{"formula": "MgGa2SnN4", "sg": "I-42m", "xc": "r2SCAN", "volumetric mass density [g/cm^3]": 5.59, "energy relative to competing phases [meV per atom]": 44, "cohesion energy [eV atom⁻¹]": 4.26}